First-principles data

| Crystal | Space group | Case | Theory | Cell volume per atom [Å³/atom] |
|---|---|---|---|---|
| TiGeO3 | I4/m | - | HSE06 | 14.4 |
| Cu₁₅Mg₈NiO₃₂ | C2/m, monoclinic | - | r²SCAN+U | 11.0 |
| Li5Ti3O8 | R-3m | - | r2SCAN | 8.8 |
| Sc₃₀Ta₆N₃₅S | Cm, monoclinic | non-spin-polarized | r2SCAN | 11.3 |